{"formula": "YC", "sg": "C2/m", "case": "neutral Y vacancy (5-fold site), 24-atom cell, C-rich", "xc": "r2SCAN+rVV10", "E_form [eV]": 2.95}
{"formula": "Hg₃ZnS₂Se₂", "sg": "Pmm2, orthorhombic", "case": "V(Se)⁰ center, 32-atom simulation cell", "xc": "r2SCAN+SOC", "calculated widest gap in the density of states around EF [eV]": 0.869, "calculated energy of the lowest unoccupied state relative to the highest occupied state [eV]": 0.869}
{"formula": "Ag₈Cu", "sg": "P1̄, triclinic", "case": "(0 0 1)-oriented surface, slab thickness = 6.1 Å", "xc": "r2SCAN", "nearest-neighbor distance averaged over all atoms [Å]": 2.735, "extent of the slab's atomic coordinates along the surface normal [Å]": 5.056, "shortest interatomic distance [Å]": 2.663}
{"formula": "In₃Ga₂P₅", "sg": "I4̄m2, tetragonal", "case": "Te(P) center (next to 2 Ga and 2 In), 10% Te doping", "xc": "HSE06", "calculated widest gap in the density of states around EF [eV]": 1.278, "calculated energy of the lowest unoccupied state relative to the highest occupied state [eV]": 0.000}